Within r2SCAN+rVV10, Fm-3m CaF2(110) on Fd-3m La2Zr2O7(110) is found to have a separation work of 1.10 J m-2, a minimum interfacial distance of 2.25 Å and an interfacial dipole of -0.258 eV. Within r2SCAN+rVV10, tetragonal ZrH2(112) grown on rhombohedral GaF3(01-12) is found to have a minimum interfacial distance of 2.11 Å and an interfacial dipole of -4.41 eV. rutile IrO2(100) grown on WC-type ZrTe(10-11) was studied in r2SCAN+rVV10, where its minimum interfacial distance equals 1.96 Å. the cubic BaO(100)/cubic RbH(100) heterointerface was studied in r2SCAN+rVV10 with HSE06 band edges, where its valence band offset of the film with respect to the substrate equals 0.537 eV and its conduction band offset of the film with respect to the substrate equals -0.138 eV. tetragonal HfO2(001) grown on cubic BaS(100) was studied in r2SCAN+rVV10, where its separation work equals 0.839 J m-2, its minimum interfacial distance equals 2.42 Å and its interfacial dipole equals 1.77 eV. R-3m SnSb2Te4(0001) on Pbam Bi2Al4O9(010) was studied in r2SCAN+rVV10, where its separation work equals 0.168 J m-2, its minimum interfacial distance equals 3.43 Å and its interfacial dipole equals 0.0997 eV. tetragonal Ga2AsP(100) [zincblende (110)] grown on rhombohedral Ba3As2O8(01-12) was studied in r2SCAN+rVV10, where its separation work equals 1.04 J m-2, its minimum interfacial distance equals 2.01 Å and its interfacial dipole equals 2.25 eV. cubic NaF(100) grown on rhombohedral RbLaSe2(10-14) was studied in r2SCAN+rVV10, where its separation work equals 0.385 J m-2, its minimum interfacial distance equals 2.54 Å and its interfacial dipole equals -1.06 eV.